1. Sr₂ScTaO₆ (C2/m, monoclinic): DFT-r2SCAN enthalpy of formation -3.50 eV per atom
2. BiCdO₃ (R3, rhombohedral): vdW-DF3-opt2 enthalpy of formation -1.18 eV per atom
3. La₄B₂N₅ (C2/m, monoclinic): r²SCAN+rVV10 enthalpy of formation -1.59 eV per atom
4. Cs₂SnH₂Cl₄ (C2/m, monoclinic): r²SCAN+rVV10 enthalpy of formation -1.40 eV per atom
5. M'-HoTaO₄: DFT-r2SCAN enthalpy of formation -3.59 eV per atom
6. InSiSe3 (R-3): r²SCAN+rVV10 enthalpy of formation -0.62 eV per atom
7. Pd₂TiTe₂ (I4̄2d, tetragonal): DFT-PBEsol enthalpy of formation -0.57 eV per atom
8. SnWO₄ (P2₁3, cubic): r²SCAN+rVV10 enthalpy of formation -2.02 eV per atom [measured: SnWO4 (phase not stated): formation enthalpy = -1163 kJ/mol (298 K)]